Computed values

Pd5Ni2La5 (C2/m) by r2SCAN → V_zz at the Ni nucleus 5.29 ×10²¹ V/m², asymmetry parameter of the electric field gradient at Ni 0.47, abs(C_Q) for Ni 20.7 MHz, highest pure quadrupole resonance frequency of nickel 10.7 MHz
PaSrCs2Se4 (P2/m) by r²SCAN+rVV10 → V_zz at the Sr nucleus 3.21 ×10²¹ V/m², asymmetry parameter of the electric field gradient at Sr 0.43, abs(C_Q) for Sr 23.7 MHz, highest pure quadrupole resonance frequency of strontium 3.88 MHz
Fe4Ca3Ge4 (I-43m) by r2SCAN → V_zz at the Ca nucleus -4.89 ×10²¹ V/m², asymmetry parameter of the electric field gradient at Ca 0.00, abs(C_Q) for Ca 4.82 MHz, highest pure quadrupole resonance frequency of calcium 1.03 MHz, V_zz at the Fe nucleus -4.78 ×10²¹ V/m², asymmetry parameter of the electric field gradient at Fe 0.00
NaTlBeF4 (P21/m) by r²SCAN+rVV10 → V_zz at the Be nucleus 0.118 ×10²¹ V/m², asymmetry parameter of the electric field gradient at Be 0.60, abs(C_Q) for Be 0.152 MHz, highest pure quadrupole resonance frequency of beryllium 0.080 MHz
SrAgCoF6 (P42nm) by r²SCAN+U → V_zz at the Ag nucleus -4.07 ×10²¹ V/m², asymmetry parameter of the electric field gradient at Ag 0.72, V_zz at the Sr nucleus 5.34 ×10²¹ V/m², asymmetry parameter of the electric field gradient at Sr 0.55, abs(C_Q) for Sr 39.4 MHz, highest pure quadrupole resonance frequency of strontium 6.40 MHz
C13H13Cl3CuN4O2 (P-1) by r²SCAN+rVV10 → V_zz at the Cu nucleus -10.9 ×10²¹ V/m², asymmetry parameter of the electric field gradient at Cu 0.09, abs(C_Q) for Cu 57.8 MHz, highest pure quadrupole resonance frequency of copper 28.9 MHz
Bi2Mg2Sr (I4/mmm) by r²SCAN+rVV10 → V_zz at the Sr nucleus 0.72 ×10²¹ V/m², asymmetry parameter of the electric field gradient at Sr 0.00, abs(C_Q) for Sr 5.32 MHz, highest pure quadrupole resonance frequency of strontium 0.887 MHz, V_zz at the Mg nucleus 0.34 ×10²¹ V/m², asymmetry parameter of the electric field gradient at Mg 0.00
AlGa4Ni3La2 (P-4m2) by r2SCAN → V_zz at the La nucleus 6.30 ×10²¹ V/m², asymmetry parameter of the electric field gradient at La 0.25, abs(C_Q) for La 31.4 MHz, highest pure quadrupole resonance frequency of lanthanum 6.68 MHz, V_zz at the Al nucleus -1.32 ×10²¹ V/m², asymmetry parameter of the electric field gradient at Al 0.00
ZrRhTe2 (P21/c) by r²SCAN+rVV10 → V_zz at the Rh nucleus 7.81 ×10²¹ V/m², asymmetry parameter of the electric field gradient at Rh 0.16, V_zz at the Zr nucleus 9.88 ×10²¹ V/m², asymmetry parameter of the electric field gradient at Zr 0.50, abs(C_Q) for Zr 42.1 MHz, highest pure quadrupole resonance frequency of zirconium 12.1 MHz
AgLi2Cl3 (Fdd2) by r2SCAN → V_zz at the Ag nucleus 1.57 ×10²¹ V/m², asymmetry parameter of the electric field gradient at Ag 0.15
C12H11NO2S (P-1) by r²SCAN+rVV10 → V_zz at the N nucleus -7.61 ×10²¹ V/m², asymmetry parameter of the electric field gradient at N 0.27, abs(C_Q) for N 3.76 MHz, highest pure quadrupole resonance frequency of nitrogen 3.08 MHz, V_zz at the S nucleus -23.3 ×10²¹ V/m², asymmetry parameter of the electric field gradient at S 0.82
Ga2PtBa (Cmcm) by r2SCAN → V_zz at the Ba nucleus -14.0 ×10²¹ V/m², asymmetry parameter of the electric field gradient at Ba 0.93, abs(C_Q) for Ba 79.9 MHz, highest pure quadrupole resonance frequency of barium 45.3 MHz, V_zz at the Ga nucleus 6.87 ×10²¹ V/m², asymmetry parameter of the electric field gradient at Ga 0.06
IrSb (P63/mmc) by r2SCAN → V_zz at the Sb nucleus 5.23 ×10²¹ V/m², asymmetry parameter of the electric field gradient at Sb 0.00, abs(C_Q) for Sb 68.7 MHz, highest pure quadrupole resonance frequency of antimony 20.6 MHz
VLiCs2O4 (Cmc21) by r2SCAN → V_zz at the Li nucleus 0.151 ×10²¹ V/m², asymmetry parameter of the electric field gradient at Li 0.60, abs(C_Q) for Li 0.146 MHz, highest pure quadrupole resonance frequency of lithium 0.077 MHz, V_zz at the V nucleus 2.64 ×10²¹ V/m², asymmetry parameter of the electric field gradient at V 0.11
In3AuPd2Y3 (P-62m) by r2SCAN → V_zz at the In nucleus -11.8 ×10²¹ V/m², asymmetry parameter of the electric field gradient at In 0.47, abs(C_Q) for In 219 MHz, highest pure quadrupole resonance frequency of indium 35.9 MHz
GaPt3Sr4 (Pmm2) by r2SCAN → V_zz at the Ga nucleus 7.92 ×10²¹ V/m², asymmetry parameter of the electric field gradient at Ga 0.37, abs(C_Q) for Ga 32.8 MHz, highest pure quadrupole resonance frequency of gallium 16.7 MHz